compound & symmetry & system & functional & mean distance from Hf to its 3 nearest neighbours [Å] \\
\hline
HfTiV4Mo2N4 & Pmn21 & 2 + 2 superlattice & r2SCAN meta-GGA & 2.104 \\